First-principles data

Within DFT-PBEsol, TaMo11Ir4 in No. 1 (long dopant–dopant distance) is found to have a density of states N(E) averaged over approximately EF ± 0.4 eV of 1.034 states/eV per atom and a pairwise interaction energy ΔE_int (positive = repulsive) of 0.005 eV.